{"compound": "HfSi2O6", "space_group": "C2", "method": "DFT (PBEsol)", "density [g/cm³]": 3.927, "mean distance to the nearest neighbour [Å]": 1.659, "lattice constant a [Å]": 9.838, "lattice constant b [Å]": 4.911, "lattice constant c [Å]": 5.791, "β of the conventional cell [°]": 92.22}
{"compound": "orthorhombic Tl₂Zr₃Mg₃", "space_group": "Amm2", "method": "DFT-LDA", "density [g/cm³]": 7.457, "mean distance to the nearest neighbour [Å]": 2.959, "lattice constant a [Å]": 4.900, "lattice constant b [Å]": 6.449, "lattice constant c [Å]": 10.65, "mean distance from the Zr site to its 12 nearest neighbours [Å]": 3.111}
{"compound": "rhombohedral In₂B₃PSb₄", "space_group": "R3m", "method": "DFT (PBE)", "density [g/cm³]": 5.808, "mean distance to the nearest neighbour [Å]": 2.342, "lattice constant a [Å]": 3.408, "lattice constant c [Å]": 66.51, "mean distance from the B site to its first shell of neighbours [Å]": 2.151}
{"compound": "tetragonal Mo₂SiN", "space_group": "P4/mmm", "method": "DFT (PBE)", "density [g/cm³]": 7.441, "mean distance to the nearest neighbour [Å]": 2.349, "lattice constant a [Å]": 3.322, "lattice constant c [Å]": 4.730, "mean distance from the Mo site to its 6 nearest neighbours [Å]": 2.355}
{"compound": "Sn2LaNbO6", "space_group": "P4/mmm", "method": "DFT (PBE)", "density [g/cm³]": 5.721, "mean distance to the nearest neighbour [Å]": 2.259, "lattice constant a [Å]": 4.366, "lattice constant c [Å]": 8.609, "mean distance from the La site to its 6 nearest neighbours [Å]": 2.258}
{"compound": "monoclinic FeBi₂AlO₆", "space_group": "C2/m", "method": "DFT (PBEsol)", "density [g/cm³]": 9.005, "mean distance to the nearest neighbour [Å]": 1.968, "lattice constant a [Å]": 5.466, "lattice constant b [Å]": 5.305, "lattice constant c [Å]": 7.591, "β of the conventional cell [°]": 90.32}
{"compound": "tetragonal PbSn₂Y", "space_group": "P4/mmm", "method": "DFT (PBE)", "density [g/cm³]": 8.075, "mean distance to the nearest neighbour [Å]": 3.371, "lattice constant a [Å]": 4.828, "lattice constant c [Å]": 4.706, "mean distance from the Y site to its 12 nearest neighbours [Å]": 3.386}
{"compound": "tetragonal PtGeSi", "space_group": "I4̄m2", "method": "DFT (PBEsol)", "density [g/cm³]": 9.802, "mean distance to the nearest neighbour [Å]": 2.562, "lattice constant a [Å]": 3.850, "lattice constant c [Å]": 6.762, "mean distance from the Ge site to its 4 nearest neighbours [Å]": 2.562}
{"compound": "monoclinic In₂O₃", "space_group": "C2/m", "method": "DFT (r2SCAN)", "density [g/cm³]": 7.531, "mean distance to the nearest neighbour [Å]": 2.135, "lattice constant a [Å]": 13.68, "lattice constant b [Å]": 3.301, "lattice constant c [Å]": 8.299, "β of the conventional cell [°]": 101.5, "experiment": "In2O3 (bcc, Ia-3): density 7.18 g/cm³"}
{"compound": "Ge4N4SO", "space_group": "Cm", "method": "DFT (PBE)", "density [g/cm³]": 4.357, "mean distance to the nearest neighbour [Å]": 1.864, "lattice constant a [Å]": 5.817, "lattice constant b [Å]": 10.02, "lattice constant c [Å]": 5.163, "β of the conventional cell [°]": 90.73}
{"compound": "hexagonal SnC", "space_group": "P6₃/mmc", "method": "PBE+D3(BJ)", "density [g/cm³]": 4.861, "mean distance to the nearest neighbour [Å]": 2.070, "lattice constant a [Å]": 3.586, "mean distance from the Sn site to its 3 nearest neighbours [Å]": 2.070}
{"compound": "zinc-blende GaAs", "system": "-1.6% biaxial strain in the (001) plane", "method": "DFT (PBE)", "density [g/cm³]": 5.157, "mean distance to the nearest neighbour [Å]": 2.473, "shortest distance from Ga to its first shell of neighbours [Å]": 2.473, "longest distance from Ga to its first shell of neighbours [Å]": 2.473, "strain normal to the (001) plane [%]": 1.330, "experiment": "unstrained GaAs (zincblende, F-43m): density 5.32 g/cm³ (300 K)"}
{"compound": "hexagonal ScB₅N₆", "space_group": "P6̄m2", "method": "PBE+D3(BJ)", "density [g/cm³]": 2.489, "mean distance to the nearest neighbour [Å]": 1.587, "lattice constant a [Å]": 2.748, "lattice constant c [Å]": 18.68, "mean distance from the Sc site to its 3 nearest neighbours [Å]": 1.586}
{"compound": "trigonal BiTl₃SbCl₉", "space_group": "P3m1", "method": "DFT (PBE)", "density [g/cm³]": 4.290, "mean distance to the nearest neighbour [Å]": 2.764, "lattice constant a [Å]": 7.730, "lattice constant c [Å]": 9.446, "mean distance from the Tl site to its 12 nearest neighbours [Å]": 3.852}
{"compound": "cubic SnAg₂Mn", "space_group": "Fm3̄m", "method": "DFT (PBEsol)", "density [g/cm³]": 9.149, "mean distance to the nearest neighbour [Å]": 2.842, "lattice constant a [Å]": 6.563, "mean distance from the Mn site to its 8 nearest neighbours [Å]": 2.842}
{"compound": "CsSn2PCl6", "space_group": "P4/mmm", "method": "DFT (PBEsol)", "density [g/cm³]": 3.337, "mean distance to the nearest neighbour [Å]": 2.883, "lattice constant a [Å]": 5.318, "lattice constant c [Å]": 10.80, "mean distance from the Cs site to its 12 nearest neighbours [Å]": 3.720}
{"compound": "Cu2SSe", "space_group": "P3m1", "method": "DFT (PBE)", "density [g/cm³]": 5.143, "mean distance to the nearest neighbour [Å]": 2.292, "lattice constant a [Å]": 3.729, "lattice constant c [Å]": 12.77, "mean distance from the Cu site to its 4 nearest neighbours [Å]": 2.325}
{"compound": "Pd2Cd", "space_group": "P63/mmc", "method": "DFT (PBEsol)", "density [g/cm³]": 10.75, "mean distance to the nearest neighbour [Å]": 2.739, "lattice constant a [Å]": 5.191, "lattice constant c [Å]": 17.23, "mean distance from the Pd site to its first shell of neighbours [Å]": 2.736}
{"compound": "trigonal Hg₄CdMgO₆", "space_group": "P3m1", "method": "DFT (PBEsol)", "density [g/cm³]": 8.771, "mean distance to the nearest neighbour [Å]": 2.142, "lattice constant a [Å]": 3.530, "lattice constant c [Å]": 18.16, "mean distance from the Hg site to its 4 nearest neighbours [Å]": 2.250}
{"compound": "orthorhombic AuCoCu₂P₂", "space_group": "Pmn2₁", "method": "DFT (PBE)", "density [g/cm³]": 8.574, "mean distance to the nearest neighbour [Å]": 2.289, "lattice constant a [Å]": 3.540, "lattice constant b [Å]": 7.688, "lattice constant c [Å]": 6.332, "mean distance from the Cu site to its first shell of neighbours [Å]": 3.011}
{"compound": "Hf2ZrVO8", "space_group": "Cmmm", "method": "DFT (r2SCAN)", "density [g/cm³]": 7.316, "mean distance to the nearest neighbour [Å]": 2.001, "lattice constant a [Å]": 6.687, "lattice constant b [Å]": 6.727, "lattice constant c [Å]": 6.329, "mean distance from the V site to its 6 nearest neighbours [Å]": 1.964}
{"compound": "tetragonal ZrSi₃O₈", "space_group": "P4̄m2", "method": "DFT (r2SCAN)", "density [g/cm³]": 2.118, "mean distance to the nearest neighbour [Å]": 1.638, "lattice constant a [Å]": 5.455, "lattice constant c [Å]": 7.994, "mean distance from the Zr site to its 4 nearest neighbours [Å]": 1.932}
{"compound": "tetragonal Pb₂SiN₄", "space_group": "I4̄2d", "method": "DFT (PBEsol)", "density [g/cm³]": 8.523, "mean distance to the nearest neighbour [Å]": 1.881, "lattice constant a [Å]": 7.451, "lattice constant c [Å]": 6.998, "mean distance from the Pb site to its 4 nearest neighbours [Å]": 2.194}
{"compound": "hexagonal HgCdTe₂", "space_group": "P6̄m2", "system": "started as Amm2", "method": "DFT (PBE)", "density [g/cm³]": 6.540, "mean distance to the nearest neighbour [Å]": 2.832, "lattice constant a [Å]": 4.905, "lattice constant c [Å]": 6.925, "shortest distance from Hg to another atom [Å]": 2.832}